compound  symmetry  method  result  observed
NaFe(SO4)F·2H2O  P21/m, #11  HSE06  calculated least direct gap 4.30 eV  -
TcP4  Pbca, #61  r²SCAN  calculated least direct gap 1.00 eV  -
C2H12ClNNa2O8P2  P21/m  r²SCAN+rVV10  calculated least direct gap 5.99 eV  -
Ac2BiHO  I-4m2, #119  HSE06  calculated least direct gap 0.18 eV; calculated band gap with spin-orbit coupling 0.00 eV  -
CoS6F2  P-1, #2  r²SCAN+rVV10  calculated least direct gap 1.34 eV  -
K3PaSe8  I-42m, #121  r²SCAN+rVV10  calculated least direct gap 1.45 eV; calculated band gap with spin-orbit coupling 1.21 eV  -
RhPS  P213, #198  HSE06  calculated least direct gap 2.46 eV; calculated band gap with spin-orbit coupling 2.21 eV  -
Ni2GaS3  Cc, #9  HSE06  calculated least direct gap 1.40 eV  -
TlBC4N4 (thallium tetracyanoborate)  I41/a, #88  HSE06  calculated least direct gap 6.26 eV; calculated band gap with spin-orbit coupling 5.94 eV; calculated least direct gap with spin-orbit coupling 6.00 eV  -
FeON  I4/mmm, #139  HSE06  calculated least direct gap 1.74 eV  -
Na2CuPdF8  Cmmm, #65  HSE06  calculated least direct gap 3.75 eV  -
monoclinic UMo5O16  -  HSE06  calculated least direct gap 1.69 eV  -
AgCuGa2Se4  I-4, #82  HSE06  calculated least direct gap 1.31 eV; calculated band gap with spin-orbit coupling 1.28 eV  -
Bi2ScCrO6  P21/c, #14  r²SCAN+U  calculated least direct gap 2.93 eV; calculated band gap with spin-orbit coupling 2.15 eV  -
HfWO4  Cmmm  HSE06  calculated least direct gap 1.09 eV  -
Te2BrCl  C2/m, #12  HSE06  calculated least direct gap 1.51 eV; calculated band gap with spin-orbit coupling 1.32 eV; calculated least direct gap with spin-orbit coupling 1.32 eV  -
Na2Ag2NpSe4  C2/m  HSE06  calculated least direct gap 1.55 eV  -
Cu2HgI5  P1  HSE06  calculated least direct gap 0.59 eV  -
rutile GeO2  P42/mnm  HSE06  calculated least direct gap 3.74 eV; calculated band gap with spin-orbit coupling 3.75 eV  band gap 4.6 eV (rutile), band gap 4.68 eV (rutile)
Cu5Cr2O2(PO4)4  C2, #5  HSE06  calculated least direct gap 2.95 eV  -
C20H10O2  C2/c  HSE06  calculated least direct gap 2.55 eV; calculated band gap with spin-orbit coupling 2.55 eV  -
Ta3O7F  Cmmm  HSE06  calculated least direct gap 3.52 eV; calculated band gap with spin-orbit coupling 3.49 eV; calculated least direct gap with spin-orbit coupling 3.51 eV  -
Rb2MoAs2O9  P-1  HSE06  calculated least direct gap 4.35 eV; calculated band gap with spin-orbit coupling 4.33 eV  -
K2PbSnTe4  I-42m, #121  HSE06  calculated least direct gap 1.75 eV; calculated band gap with spin-orbit coupling 0.68 eV; calculated least direct gap with spin-orbit coupling 1.52 eV  -
Ag2SnSe2S  Cmc21, #36  HSE06  calculated least direct gap 0.88 eV; calculated band gap with spin-orbit coupling 0.80 eV; calculated least direct gap with spin-orbit coupling 0.83 eV  -
Na3Li2AlSi2O8  Cmce  HSE06  calculated least direct gap 5.98 eV; calculated band gap with spin-orbit coupling 5.98 eV  -
C10H12CuN2O8S2  P21/c, #14  HSE06  calculated least direct gap 4.56 eV  -
NaFe3O5  Pnnm, #58  HSE06  calculated least direct gap 2.48 eV  -
double perovskite Sr2GdNbO6  -  HSE06  calculated least direct gap 4.75 eV  -
Sr2FeRuO6  C2/m, #12  r²SCAN+U  calculated least direct gap 1.18 eV  -
Tl3MoO3F3  R3  r²SCAN  calculated least direct gap 3.45 eV; calculated band gap with spin-orbit coupling 3.17 eV  -
Li2BaSb2  I4/mmm  HSE06  calculated least direct gap 0.83 eV; calculated band gap with spin-orbit coupling 0.14 eV; calculated least direct gap with spin-orbit coupling 0.62 eV  -